Computed values

## bare Mo(110) versus β-Si3N4(0001) with 6.0 OH and 6.0 NH per nm², initial uptake of MoCl5 after the inhibitor 3-hexyne (100 Pa; a layer with a one-molecule gap in each cell wherever it stays), precursor at 10 Pa
transition-state theory on r2SCAN+rVV10 (no better than guessing on published processes) results
remark: this method missed its lab check on sticking probabilities; first steps on ideal surfaces, not a film's selectivity; the slab has a lower form; this approach missed its lab check on selectivity; uptake on Mo(110) may be too high; uptake on hydroxylated Si3N4 may be too high
log₁₀ of the uptake-rate ratio of Mo(110) to hydroxylated Si3N4 at 400 °C: 4.8
log₁₀ of the uptake-rate ratio of Mo(110) to hydroxylated Si3N4 at 550 °C: 4.7